{"formula": "In1 La2 Zn2", "sg": "P4/mbm, No. 127", "case": "neutral indium vacancy, 30-atom cell", "xc": "r²SCAN", "density of states within about 0.4 eV of the Fermi level [states/eV per atom]": 0.776}
{"formula": "Ca1 Si2 Zn2", "sg": "I4/mmm, No. 139", "case": "(100) surface, 8.3 Å film", "xc": "vdW-DF3-opt2", "work function [eV]": 3.91}
{"formula": "Sr1 Zn1", "sg": "Pnma, No. 62", "case": "neutral zinc vacancy, 32-atom cell, Sr-rich", "xc": "PET-OMAD-S (machine-learned potential)", "defect formation energy [eV]": 0.33}
{"formula": "Cr1 Mo3 Nb4", "sg": "P4/mmm, No. 123", "case": "(110) surface, 9.0 Å film", "xc": "GGA-PBEsol", "calculated band gap [eV]": 0.00}
{"formula": "Al6 Nb1 Ti1", "sg": "P4/mmm, No. 123", "xc": "GGA-PBEsol", "calculated band gap [eV]": 0.00}
{"formula": "Hf5 Ru6 Ta1", "sg": "Immm, No. 71", "case": "neutral hafnium vacancy (site 3 of 3), 24-atom cell, from the pure elements", "xc": "MACE-MPA-0 (machine-learned potential)", "defect formation energy [eV]": 3.33}
{"formula": "Ag5 Cu3", "sg": "C2/m, No. 12", "xc": "GGA-PBEsol", "density of states within about 0.2 eV of the Fermi level [states/eV per atom]": 0.276}
{"formula": "N1 Sb1 Ti2", "sg": "P63/mmc, No. 194", "xc": "r²SCAN+SOC", "density of states within about 0.2 eV of the Fermi level [states/eV per atom]": 0.484}